Ti4O5 (I4/m): calculated and measured properties

Lattice constant a: measured: 6.632 Å (tetragonal, phase stable below 720 C, X-ray diffraction); 6.594 Å (ordered tetragonal superstructure, long annealed at 700 and 400 C) | calculated: PBE 6.635 Å; r2SCAN 6.596 Å
Lattice constant c: measured: 4.156 Å (tetragonal, phase stable below 720 C, X-ray diffraction) | calculated: PBE 4.173 Å; r2SCAN 4.144 Å